First-principles data

- bare Ru(0001) slab, C atom (bonded to H, 2 C and Hf; one of 6 alike) of intact adsorbed HfCp2Me2, 0.99 nm⁻² coverage: RPBE ΔSCF on r²SCAN+rVV10 geometries (remark: not checked against measurements; partly dissociated, with a bond stretched by over 18%) core-level C 1s binding-energy shift (relative to C bonded to H, 2 C and Hf in gaseous HfCp2Me2, after adding the adsorbate-free surface's work function) -0.69 eV
- NH2 adsorbate on the Ir(111) slab with a pre-existing adlayer of 1.2 Cp rings/nm², surface cell area 1.61 nm²: RPBE//rev-vdW-DF2 (remark: the same calculation in rev-vdW-DF2 missed its lab check on clean surfaces) formation energy referenced to gas-phase NH3 and H2 0.27 eV
- cubic indium(III) oxide, zinc incorporated on the indium sublattice next to zirconium incorporated on the indium sublattice, charge +1, spin 1/2, on the In site with 6 O at a mean 2.19 Å and the In site with 6 O at a mean 2.19 Å, about C1 symmetry, nucleus: O with 3 In at 2.17 to 2.27 Å, with the most spin: HSE a_iso(¹⁷O) -47.5 MHz, anisotropic ¹⁷O hyperfine coupling constant b (A∥ = a + 2b) -123 MHz, eQV_zz/h at the ¹⁷O nucleus -13.2 MHz, asymmetry parameter η 0.06, atomic spin population (Voronoi partitioning) 0.831 electrons, s-orbital spin population in the atom's PAW sphere 0.012 electrons
- amorphous SiO2 film on a β-Ga2O3(001) substrate, O atom (bonded to 4 Ga at 1.87 to 2.09 Å; 3.3 Å into the β-Ga2O3 from the interface) in a stack: r²SCAN ΔSCF on HSE06 geometries (remark: atoms' shifts narrowly missed their lab check; one small model of the interface) O 1s binding energy shift with respect to the average peak position within the β-Ga2O3 0.38 eV
- 4H-silicon carbide (space group P63mc), magnesium incorporated on the silicon sublattice next to magnesium incorporated on the silicon sublattice, 4H polytype, charge 0, spin 2, on the hexagonal site of Si and the quasi-cubic site of Si, about C1 symmetry, nucleus: C with 2 Si at 1.81 to 1.82 Å and 2 Mg at 2.06 to 2.09 Å, with the most spin: r²SCAN on HSE06 geometries (remark: a state with opposed spins is lower; the ground state is unsure) atomic spin population (Voronoi partitioning) 0.664 electrons
- cyclo[CH(SiCl)CHCHCHCH]* → Cp(ads) + SiCl* on the Si-terminated (110) surface of Mo5Si3: rev-vdW-DF2 (remark: this method missed its lab check) activation energy from the adsorbed reactant 0.78 eV
- gaseous MoCl5(OMe2), name: pentachloro(dimethyl ether)molybdenum: G0W0@ωB97X-D3(BJ)//ωB97X-D3(BJ) (remark: not checked against measurements) binding energy of occupied level 13 counted down from the HOMO, degenerate levels counted once 13.9 eV, binding energy of occupied level 14 counted down from the HOMO, degenerate levels counted once 14.5 eV, binding energy of occupied level 15 counted down from the HOMO, degenerate levels counted once 14.7 eV, binding energy of occupied level 16 counted down from the HOMO, degenerate levels counted once 15.2 eV, binding energy of occupied level 17 counted down from the HOMO, degenerate levels counted once 17.5 eV, binding energy of occupied level 18 counted down from the HOMO, degenerate levels counted once 17.5 eV
- aluminum nitride, boron incorporated on the aluminum sublattice next to scandium incorporated on the aluminum sublattice, charge +1, spin 1/2, about Cs symmetry, nucleus: Al with 4 N at 1.88 to 1.90 Å, 4.61 Å from the atom with the most spin, mean of 2 alike: HSE (remark: the isotropic part lacks core polarization) a_iso(²⁷Al) 3.49 MHz, ²⁷Al anisotropic hyperfine constant b (A∥ = a + 2b) 1.17 MHz
- cubic yttria, native oxygen interstitial, charge +2, C1 symmetry, local vibrational mode: the 2nd highest of 2, an asymmetric O-O-O stretch: r²SCAN (remark: its lab check passed, but had no case like this) isotopic shift in harmonic frequency when the defect's ¹⁶O is replaced by ¹⁸O -15.6 1/cm
- the aqueous cleavage of the Y-O bond of YCl2(H2O)-OY(OH)2(H2O) (a cluster model of Y2O3) by H3PO4, 3 further explicit waters, etchant at 1 mol/L, a path on which the metal first binds the new group: ωB97M-V/C-PCM//B3LYP-D4 (remark: this method missed its lab check; the metal has fewer neighbors than in many solids, so may react far more easily than its film; the metal may hold too few waters; ωB97M-V's barriers on metals are below measured ones; forms with a further bridge, which can be much lower, were left out) Gibbs free energy of activation ΔG‡ at 25 °C for the greatest climb from the reactants or any previously reached minimum 74.7 kJ/mol, per-bond log10 TST rate (rate in s⁻¹) for 1 M etchant at T = 25 °C -0.3
- amorphous Ga-Zn mixed oxide with a molar Ga-to-Zn ratio of 1:1, Zn atom (bonded to 4 O; to 5 O without the defect; 2.39 Å from the defect) at an O vacancy holding one H (charge +1; as H on metal; the missing O was bonded to 2 Ga and 2 Zn; nearest metals Ga at 1.8 Å, Ga at 2.1 Å, Zn at 2.4 Å, Zn at 2.4 Å and Zn at 3.5 Å): r²SCAN (remark: such values missed their lab check; a learned potential made the glass; the sign means little, as η is near 1) zinc-67 quadrupolar coupling C_Q 14.3 MHz, electric field gradient asymmetry parameter 0.91
- Ni(CO)4 adsorbed on Ni/Si-terminated NiSi(111) precovered with 3.5 CH3 per nm², 1.16 nm² cell: rev-vdW-DF2 (remark: this method missed its lab check on clean surfaces) binding energy to the surface (negative if bound) -0.37 eV
- amorphous In-Ga mixed oxide with a molar In-to-Ga ratio of 1:1, In atom (bonded to 5 O; 3.78 Å from the defect) at interstitial H (charge +1; as a hydroxyl; nearest metals Ga at 2.5 Å, In at 2.6 Å, In at 2.9 Å, Ga at 3.1 Å and Ga at 3.2 Å): LAK on r²SCAN geometries (remark: such values missed their lab check, which had only other elements; a learned potential made the glass) ¹¹⁵In quadrupole coupling C_Q (eQV_zz/h) -138 MHz
- monoclinic gallium(III) oxide, hydrogen interstitial next to a native oxygen interstitial, μ_tot(q = 0) = 1 μB, μ_tot(q = -1) = 0 μB, q = 0 in a metastable atomic configuration: HSE (remark: one charge is never the lowest (negative U); the carrier changes its orbital on the way; the host also self-traps holes; such barriers missed their lab check, and real ones can be far lower) Marcus-theory energy barrier to hole capture, initial charge -1 0.00 eV
- Ag substituting for one Ru atom at a depth of 2.1 Å in Al/Ru-terminated RuAl(110): RPBE on rescaled rev-vdW-DF2 geometries (remark: the same calculation in rev-vdW-DF2 missed its lab check on pure metals) substitutional formation energy E_form (Ag supplied by solid silver, Ru removed to solid ruthenium) 0.65 eV, energy change on moving the impurity to this site from an equivalent site 4.2 Å below the surface -0.09 eV
- As2Se3 (amorphous), one He atom, at rest in the lowest-energy site of one cell, centered 2.98 Å from the nearest atom of the pristine glass, shortest contact He–Se 3.08 Å: r²SCAN+rVV10 (remark: a learned potential made the glass) highest harmonic frequency from the guest-only partial Hessian 210 1/cm, 2nd highest harmonic vibrational wavenumber of the guest in the rigid glass 100 1/cm